crystal	symmetry	case	experiment	functional	remark	energy of formation [eV/atom]
CoAl2	P-3m1	spins ferromagnetic	-	LDA	-	-0.25
tantalum telluride Ta3Te4	P6_3/m	-	-	PBEsol	-	-0.30
α-ScHO2	-	-	ScHO2 (orthorhombic): formation enthalpy = -1093.3 kJ/mol (298 K)	r2SCAN+D3(BJ)	-	-2.88
NbNi9Ga2 intermetallic	P4/mmm	-	-	PET-OMat-S (machine-learned potential)	-	-0.31
Mg2GeSiN4	Pc	-	-	vdW-DF	doubtful: it includes the strain energy of another functional's geometry	-0.98
magnesium titanium chloride MgTiCl3	Cmcm	-	-	PBE	-	-1.00
Sn4VS9Se	P3m1	-	-	SevenNet-0 (machine-learned potential)	doubtful: it includes the strain energy of another functional's geometry	-0.41
W2S3Se	-	sheet	-	LDA	-	-0.88
barium molybdenum arsenide BaMo2As2	I4/mmm	-	-	optB88-vdW	-	-0.55
indium aluminum nitride InAlN2	Pna2_1	-	-	AM05	doubtful: it includes the strain energy of another functional's geometry	-0.64
manganese iron oxide MnFe2O4	Fd-3m	-	formation enthalpy = -292.8 kcal/mol (spinel, 298 K, galvanic cell EMF)	PBEsol	-	-1.33
GeSb2Te4	I-4m2	-	GeSb2Te4 (layered tetradymite-like, R-3m): formation enthalpy = -79.14 kJ/mol (298 K, silver-saturated, extrapolated from 455-505 K, EMF of galvanic cells)	PET-OMAD-S (machine-learned potential)	-	-0.01
thulium terbium nickel antimonide TmTbNiSb2	P6_3mc	-	-	PBE	-	-0.96
In7P6As	R3m	-	-	PET-MAD-S 1.6 (machine-learned potential)	-	-0.37
sodium tantalum oxide NaTa2O5	Cmmm	-	-	PBEsol	-	-2.66
zirconium vanadium ruthenium silicide Zr2VRu3Si3	Amm2	-	-	BLYP	doubtful: it includes the strain energy of another functional's geometry	-0.59